Calculated properties

With r²SCAN with semicore states, we obtain for an O atom (bonded to 1 In and 2 Ga at 1.86 to 2.13 Å) in amorphous InGaO_x (In/Ga = 1/2) (quenched sample no. 3, free of defects) (remark: such values missed their lab check; a learned potential made the glass) a ¹⁷O C_Q of 2.18 MHz. Calculations on the reaction Ru(Me-amd)(CO)* → Ru(CO)* + Me-amd* on Ru(10-15) precovered with 11.8 O per nm² (1.35 nm² cell, Me-amd: N,N'-dimethylacetamidinate) with RPBE//rev-vdW-DF2 (remark: the layer rearranges into a higher form than its reference, and a lower one may exist; the saddle has no imaginary mode on a rigid slab; the search may have missed a lower arrangement of the layer; DFT didn't follow the whole path) yield a reverse activation barrier from the separately adsorbed products of 2.59 eV. Calculations on Mo substituting for Al (MoAl) in alpha-Al2O3 [R-3c] (charge +1, spin 1, about C1 symmetry, nucleus: Al with 6 O at 1.85 to 1.98 Å, 3.55 Å from the atom with the most spin, mean of 2 alike) with HSE06 (remark: the isotropic part lacks core polarization) yield a ²⁷Al Fermi contact coupling A_iso of 5.21 MHz and a ²⁷Al anisotropic hyperfine constant b (A∥ = a + 2b) of 0.72 MHz. Calculations on the reaction Ni(CH2CHCH2)(Cp)* → Ni(CH2CHCH)(Cp)* + H* on Ni/Si-terminated NiSi(111) precovered with 7.8 Ni per nm² (1.16 nm² cell) with optB88-vdW//rev-vdW-DF2 (remark: the same calculation in rev-vdW-DF2 missed its lab check on clean surfaces' barriers; the barrier may be far too high, as the path may not begin at the reactant's lowest pose; the clean surface was searched harder than the layer; it binds differently on the clean surface) yield a coverage-induced shift of the transition-state energy from its clean-surface value, both relative to the gas phase of -2.00 eV. Calculations on the etch step (*Si)2(*SiH)Si• + BCl3(g) → (*Si)2(*SiH)SiCl + BCl2(g) (the dangling bond taking Cl from BCl3) on dimerized Si(100)-(2×1) with one terminal Si-H bond per dimer atom (A_cell = 1.18 nm²) with r²SCAN+rVV10 (remark: its k-points omit Γ, so the gap may be too wide) yield a calculated gap between the highest occupied and lowest unoccupied levels of the thin slab before reaction, including surface states of 1.12 eV, a calculated thin-slab bandgap (transition state, surface states included) of 0.84 eV and a calculated E_LUMO − E_HOMO of the reacted thin slab (surface states counted, any gas product removed) of 1.67 eV. Calculations on the recoil ejection of Hf from the surface of rearranged form of bare monoclinic HfO2(001) (kick 50° from the outward normal at a random open azimuth to the Hf atom, which has 5 Hf-O bonds to the surface and lies 0.92 Å below the highest atom, 1.06 nm² cell at 0 K) with r²SCAN molecular dynamics (remark: not checked against measurements; may be off, as the trajectory didn't conserve energy well) yield an estimated outward kinetic energy of the ejected HfO2 after a recoil of 41.04 eV of 0.13 eV. With r²SCAN+rVV10, we obtain for the reaction O-GaCl2* + H2O → O-GaCl(OH)* + HCl (co-reactant's ligand exchange; following O-H* + GaCl3 → O-GaCl2* + HCl; the grafted Ga is bonded to one O and one OH of the surface) on hydroxylated rutile SnO2(110), with 4.7 terminal OH and 4.7 bridging OH per nm² (1.29 nm² cell) (remark: sensitive to the slab's thickness) a difference in zero-point energy between the transition state and the adsorbed state of -0.13 eV, a zero-point vibrational energy (ZPVE) correction to the TS energy, relative to the separated reactants of -0.04 eV, a zero-point correction to E_ads before reaction of 0.09 eV and a zero-point energy correction to the reaction energy from the separated reactants to the separated products of -0.04 eV. Calculations on the reaction Si2Cl6* → 2 SiCl3* on Si-terminated Mo3Si(110) precovered with 5.9 Br per nm² (slab cell with a surface area of 1.35 nm²) with harmonic transition-state theory on rev-vdW-DF2 (remark: this method missed its lab check on clean surfaces' barriers; the layer rearranges into a higher form than its reference, and a lower one may exist; a lower path may have been missed; may be too fast, as any rise to the separated fragments isn't counted; further bonds break past the saddle) yield a log10 k_fwd (s⁻¹) at 200 °C of -12.6, a log10 k_fwd (s⁻¹) at 300 °C of -8.3, a log10 k_fwd (s⁻¹) at 400 °C of -5.3 and a decadic logarithm of the reactive sticking coefficient at 300 °C in the absence of blocking by the layer of -22.3. Calculations on an extra Y atom in amorphous SiO2 with one OH group to six Si (charge +1, mean over cells) with r²SCAN (remark: not checked against measurements; the glass is a bond-switching model; a lower path may be missing; a saddle is unconfirmed) yield an E_m for migration 10 Å away from the lowest-energy site of 4.04 eV. With r²SCAN, we obtain for an O atom (bonded to 3 In; 2.50 Å from the defect) at interstitial H (charge -1; as H on metal; nearest metals In at 1.8 Å, In at 2.0 Å, In at 3.1 Å, In at 3.2 Å and In at 3.2 Å) in amorphous In2O3 (remark: such values missed their lab check; a learned potential made the glass; usually not the lowest form at this charge) a ¹⁷O C_Q of 3.97 MHz and an electric field gradient asymmetry parameter of 0.24. Calculations on a complex of vanadium substituting for Si and a C interstitial in 4H-SiC [P63mc] (4H, k site of the Si sublattice, charge state +2 with S = 1/2, near-Cs symmetry) with HSE06 yield a total spin-up minus spin-down population of the C atoms of 0.42 electrons, a total spin-up minus spin-down population of the Si atoms of 0.15 electrons and a total spin-up minus spin-down population of the V atoms of 0.43 electrons. Calculations on the reaction AlH2(Me-amd)* → AlH(Me-amd)* + H* on Al/Cu-terminated θ-CuAl2(101) (Me-amd: N,N'-dimethylacetamidinate) with RPBE//rev-vdW-DF2 (remark: this method puts whole depositions too far uphill) yield a ΔE_r (each adsorbed species calculated separately) of -0.33 eV. Calculations on an O atom (bonded to 1 In and 2 Ga at 1.81 to 2.21 Å) in amorphous InGaO_x (In/Ga = 1/1) (quenched sample no. 8, free of defects) with r²SCAN with semicore states (remark: such values missed their lab check; a learned potential made the glass) yield a ¹⁷O C_Q of 5.84 MHz. Calculations on gaseous Mn(CO)3 (name: tricarbonylmanganese) with binary-encounter-Bethe (BEB) theory on Hartree-Fock orbitals with an ωB97M-V threshold (remark: not checked against measurements) yield an electron-impact total ionization cross section (TICS) at 8 eV of 0.289 Å² and an electron-impact total ionization cross section (TICS) at 10 eV of 0.764 Å². Calculations on an ordered monolayer of the carboxylic acid C11H5F17O2 (R-COOH → RCOO* + H*, R = 1H,1H,2H,2H-perfluorodecyl, H* on a surface anion) on uncoated rutile-phase TiO2(110) (2.09 molecules per square nanometre, with 2 in the computational cell) with rev-vdW-DF2 (remark: this kind of calculation missed its lab check; sensitive to the slab's thickness) yield a z_max(molecules) − z_max(uncoated surface), excluding H atoms of 9.2 angstrom. Calculations on the recoil ejection of O from the surface of initially bare β-Si3N4(10-10), then modified (2 N replaced by 3 O: 0.8 per nm²) (kick along the outward normal to the O atom, which has 2 O-Si bonds to the surface and is outermost, 1.32 nm² cell at 0 K, one trajectory after a recoil of 9.445 eV) with r²SCAN molecular dynamics yield an out-of-plane kinetic energy of the oxygen atom at 5.27 fs of 7.07 eV, an out-of-plane kinetic energy of the oxygen atom at 11.93 fs of 3.60 eV, an out-of-plane kinetic energy of the oxygen atom at 21.81 fs of 1.51 eV, an out-of-plane kinetic energy of the oxygen atom at 33.72 fs of 0.81 eV, an out-of-plane kinetic energy of the oxygen atom at 53.19 fs of 0.46 eV and an out-of-plane kinetic energy of the oxygen atom at 75.65 fs of 0.32 eV. Calculations on Ru replacing Ti at the (131) twin boundary of C54-type TiSi2 (2.74 at./nm² of solute, a < b < c) with LAK + Landauer transport (remark: the same calculation in r2SCAN missed its lab check on pure metals' clean boundaries; may not be converged) yield an added area-specific resistance vs. the undoped boundary of 0.82 fΩ m², an area-normalized resistance of 2.73 fΩ m², a mean electron reflection probability of 63.2 % and a Landauer–Büttiker conductance per unit area of 0.2311 ×10¹⁵ S/m². Calculations on the etch step *GaBr2 + HBr(g) → *GaBr2-Br + H (on 1 O) (HBr splitting its H-Br bond; once the site has reacted with 2 HBr) on clean (010) face of beta-Ga2O3 (A_cell = 1.37 nm²) with r²SCAN+rVV10 (remark: other bonds change too; the surface is metastable, as it has a lower form) yield a zero-point vibrational energy (ZPVE) contribution to the reaction energy from isolated reactants to product of 0.15 eV. With rev-vdW-DF2, we obtain for the band of the antisymmetric C-H stretch of CH3 bonded to O (2 modes per cell) at the reacting site after the step O-HfCl3* + MeOH → O-HfCl2(OMe)* + HCl (earlier: HfCl4 binds at O-H and loses Cl as HCl) on SiO2(101) (α-cristobalite, 4.9 single silanols/nm²) (1.6 nm² per periodic cell) (remark: not checked against measurements; the product may have lower forms) an infrared intensity per cell for polarization perpendicular to the surface of 8.0 km/mol. Calculations on a Zn atom (bonded to 4 O; 3.07 Å from the defect) at an O vacancy (charge 0; the missing O was bonded to 2 Ga and 1 Zn; nearest metals Zn at 1.5 Å, Ga at 1.8 Å, Ga at 2.1 Å, Zn at 3.1 Å and Zn at 3.3 Å) in amorphous In-Ga-Zn oxide (In:Ga:Zn = 1:1:2) with LAK on r²SCAN geometries (remark: such values missed their lab check; a learned potential made the glass; includes a lasting rearrangement of the glass) yield a ⁶⁷Zn NMR quadrupolar coupling parameter C_Q of -17.3 MHz. Calculations on the reaction Ga(OH)2(H2O)-OGa(OH)2(H2O) + CH3COOH (aq, Ga-O cleavage, Ga2O3 cluster model) (microsolvated by 3 extra waters, 1 mol/L etchant, metal binds the entering ligand first) with ωB97M-V/SMD//B3LYP-D4 (remark: this method missed its lab check; the metal has fewer neighbors than in many solids, so may react far more easily than its film; the metal may hold too few waters; ωB97M-V's barriers on metals are below measured ones; forms with a further bridge, which can be much lower, were left out) yield a largest free energy barrier at 25 °C measured from the reactants or any preceding minimum of 54.4 kJ/mol and a common logarithm of the transition-state theory (TST) rate per bond per second in 1 molar etchant at 25 °C of 3.3. With PBEsol on r²SCAN+rVV10 geometries, we obtain for a shorted FeCAP made of (001)-oriented Pca21 Hf0.5Zr0.5O2 and Mo(110) electrodes (8 cation planes thick, ordered alloy, bcc Mo strained to fit the film, abrupt single-domain model, polarization counted from cubic fluorite, with Sr in place of all the outermost cations and 1 O removed for each outermost cation at its top interface, polarized away from the top interface) (remark: not checked against measurements) an n-type Schottky barrier shift at the top interface with respect to the stoichiometric case of 0.65 eV. Calculations on Be on C's site next to O on C's site in C [Fd-3m] (charge -1, spin 1/2, about Cs symmetry, nucleus: C with 4 C at 1.54 to 1.55 Å, 2.52 Å from the atom with the most spin, mean of 2 alike) with PBEsol on HSE06 geometries yield a ¹³C Fermi contact term a of 11.3 MHz, a ¹³C anisotropic hyperfine parameter b (A∥ = a + 2b) of 1.29 MHz and a N↑ − N↓ in the atom's Voronoi cell of 0.010 electrons. With LDA, we obtain for perovskite-type BaTiO3 with 1 W on the Ti sublattice and 1 vacancy on the Ba sublattice per 8 formula units (lowest-energy arrangement found, stress-free, space group R3m, pseudocubic axes with a ≤ b ≤ c, single domain at 0 K, clamped strain) (remark: the same calculation in r2SCAN+rVV10 missed its lab check; the cell is polar, so this may be a frozen ferroelectric's response) a Tr(ε_static)/3 of 90.9, a static relative permittivity along the a axis of 90.9, a static κ along the b axis of 90.9 and a static dielectric tensor component ε_cc of 90.9.